Simulation summary

## Cu3TaTe3S (R3m, rhombohedral)
r²SCAN+rVV10 results
volume: 24.4 Å³ per atom

## CaZrV2O8 (I-4m2, tetragonal)
r²SCAN+rVV10 results
density: 4.01 g/cm³
energy above competing phases: -17 meV/atom
cohesive energy: 6.51 eV/atom

## Mg2InSbN4 (Pmn2_1, orthorhombic), O-on-N substitution
a hydrogen-like model (on r²SCAN's band mass) results
remark: a hydrogen-like estimate
defect's donor level by HSE06, below the conduction-band bottom: 0.03 eV
defect's deepest level by HSE06, from the nearer band edge: 0.03 eV

## ThTa2O7 (C2/m, monoclinic)
r2SCAN results
formation energy: -3.44 eV per atom

## Li2Mg4Zn3 (P-3m1, trigonal)
r2SCAN results
bulk modulus: 48 GPa

## Ac4AsTe3 (Cmmm)
r²SCAN+rVV10 results
bulk modulus: 58 GPa

## AlGeTe (R-3m, rhombohedral)
r²SCAN+rVV10 results
shear modulus: 21 GPa
Young's modulus: 52 GPa

## ZnHf6N3 (P2_1/m, monoclinic)
HSE06 results
calculated band gap: 0.00 eV

## Ag2CdSnSeS3 (Pc, monoclinic)
r2SCAN results
magnetic moment: 0.00 μB per atom

## La2Co2Ga (Immm)
r2SCAN results
magnetic moment: 0.49 μB per atom

## Sc3GeN2 (P6_3/mmc, hexagonal)
r2SCAN results
density: 4.66 g/cm³
energy above competing phases: 47 meV/atom
cohesive energy: 5.95 eV/atom
states at Fermi level: 0.18 per eV per atom

## (013) MgSi surface (P2_1/m, monoclinic)
r2SCAN results
surface energy: 0.66 J/m²